HSEsol predicts that BaMg4SnSb2 in P4/mmm, tetragonal has a calculated bandgap energy of 0.51 eV. r²SCAN gives EuNi5H3 in P6mm, hexagonal a calculated bandgap energy of 0.00 eV. optB86b-vdW predicts that ThNBr in P4/nmm, tetragonal has a calculated bandgap energy of 2.46 eV. HSE gives Cr2O3F in Amm2, orthorhombic a calculated bandgap energy of 0.77 eV. DD-r²SCANH with spin-orbit coupling gives TlLaO2 in R-3m a calculated bandgap energy of 3.12 eV. GGA-PBEsol predicts that NaTl2Bi in P4/mmm, tetragonal has a calculated bandgap energy of 0.00 eV. r²SCAN predicts that LiCaBi in P6_3/mmc, hexagonal has a calculated bandgap energy of 0.57 eV. HSE predicts that Cs2ThF6 in Fm-3m has a calculated bandgap energy of 8.32 eV. r²SCAN+U gives RbCr2F7 in P4/mmm, tetragonal a calculated bandgap energy of 3.19 eV. vdW-DF-cx gives Ca5TeSe4 in I4/mmm, tetragonal a calculated bandgap energy of 1.69 eV. HSE predicts that Sr2ScOsO6 in C2/m, monoclinic has a calculated bandgap energy of 1.79 eV. GGA-PBE predicts that Y2Hf2Zr3O13 in P1, triclinic has a calculated bandgap energy of 3.99 eV. HSEsol gives K2SeBr2Cl4 in I4/m, tetragonal a calculated bandgap energy of 2.92 eV. DD-r²SCANH with spin-orbit coupling predicts that Li5Hg2As3Se12 in I-4, tetragonal has a calculated bandgap energy of 2.32 eV. HSE predicts that BeSiO3 in Aem2, orthorhombic has a calculated bandgap energy of 7.58 eV. r²SCAN gives Na4CoH6 in Im-3m a calculated bandgap energy of 0.00 eV. HSE gives RbCu2I3 in Cmcm, orthorhombic a calculated bandgap energy of 3.55 eV. HSE predicts that MgCuAs in P4/nmm, tetragonal has a calculated bandgap energy of 0.24 eV. r²SCAN predicts that Sr4Ir5Sn3 in Amm2, orthorhombic (no spin) has a calculated bandgap energy of 0.00 eV. HSE gives NaYMn2O6 in R32, rhombohedral a calculated bandgap energy of 2.57 eV. DD-r²SCANH with spin-orbit coupling gives SrZnPF in P4/nmm, tetragonal a calculated bandgap energy of 2.04 eV. evGW0 predicts that Hf2ZrGeO8 in I-42m, tetragonal has a calculated bandgap energy of 6.76 eV. HSE gives SrAl2S4 in Cccm, orthorhombic a calculated bandgap energy of 5.00 eV. HSE predicts that Li2Al2SeSCl4 in P-1, triclinic has a calculated bandgap energy of 4.44 eV.